First-principles data

[DFT-PBEsol] CuScBiCrO6 [Cm] (remark: doubtful: the cell and its end members may not have kept one structure): alloy formation enthalpy from the C2/m parent compounds CuBi₂CrO₆ and CuSc₂CrO₆ = 20.57 meV atom⁻¹